Calculated properties

Formula, Space group, System, Functional, Remark, log₁₀(N_vac/N_host) for a trapped B fraction of 0.5 at T = 100 °C, log₁₀(N_vac/N_host) for a trapped B fraction of 0.5 at T = 400 °C, log₁₀(N_vac/N_host) for a trapped B fraction of 0.5 at T = 800 °C
molybdenum hemicarbide, #60, boron trapped by the molybdenum vacancy, r2SCAN+rVV10 on rescaled r2SCAN geometries, not checked against measurements, -13.1, -7.6, -5.1
dititanium nitride, #136, boron trapped by the nitrogen vacancy, r2SCAN+rVV10 on rescaled r2SCAN geometries, not checked against measurements, -25.9, -14.1, -8.6